{"formula": "Ti3Cu2", "sg": "I4/mmm", "xc": "PET-OMAD-S (machine-learned potential)", "remark": "without LO-TO splitting", "maximum zone-center phonon frequency (no LO-TO splitting) [cm-1]": 283}